Calculated properties

ThZnGa2 [Cmcm, No. 63] | r²SCAN | volume 20.1 Å³ per atom